DFT results

* luzonite Ga0.75Al0.25As (space group P-43m), arsenic-site sulfur (S_As), alloy with an ordered atomic arrangement: hybrid DFT (HSE06) (remark: this method missed its lab check) highest stable charge q 1 e, lowest value of q among the stable charge states 0.00 e
* Si2H6* → 2 SiH3* on O-precovered Ru(10-15) (8.9 O/nm²), 1.35 nm² surface supercell: r2SCAN+rVV10//rev-vdW-DF2 (remark: not checked against measurements; it may split as it lands; the layer rearranges into a higher form than its reference, and a lower one may exist; the search may have missed a lower arrangement of the layer) reaction energy relative to isolated adsorbed species, without coadsorbate interactions -3.17 eV